Computed values

With optB88-vdW on rev-vdW-DF2 geometries, we obtain for an ordered monolayer of the thiol C12H26S (R-SH → RS* + ½ H2, R = dodecyl) on clean NiAl(110) surface (remark: not checked against measurements; a small difference, which magnifies errors) a differential reaction energy per molecule from 3.46 to 4.33 molecules/nm² (negative = favorable) of -2.3 eV.

Calculations on an ordered monolayer of the thiol C11H22S (R-SH → RS* + ½ H2, R = undec-10-enyl) on bare Rh(111) with rev-vdW-DF2 (remark: not checked against measurements; a small difference, which magnifies errors) yield a differential reaction energy per molecule from 4.02 to 4.60 molecules/nm² (negative = favorable) of -2.4 eV and a differential reaction energy per molecule from 4.60 to 5.36 molecules/nm² (negative = favorable) of -1.7 eV.

With r2SCAN+rVV10 on rev-vdW-DF2 geometries, we obtain for an ordered monolayer of the alkene C20H40 (Si-H* + R-CH=CH2 → Si-CH2CH2R*, R = octadecyl) on Si(110), with one H on each top Si atom (remark: not checked against measurements; a small difference, which magnifies errors) a differential reaction energy per molecule from 3.19 to 4.79 molecules/nm² (negative = favorable) of -3.0 eV.

Calculations on an ordered monolayer of the phosphonic acid C8H19O3P (R-PO(OH)2 → RPO3* + H2, R = octyl) on pristine (111) facet of Pt with r2SCAN+rVV10 on rev-vdW-DF2 geometries (remark: not checked against measurements; a small difference, which magnifies errors) yield a differential reaction energy per molecule from 3.75 to 4.28 molecules/nm² (negative = favorable) of -1.2 eV and a differential reaction energy per molecule from 4.28 to 5.00 molecules/nm² (negative = favorable) of -0.5 eV.